PBE0+SOC gives Cd3ZnS4 [R3m] a theoretical band gap of 2.87 eV.
r2SCAN+SOC gives monoclinic Pb2CdSeSTe [Cm] a theoretical band gap of 0.37 eV.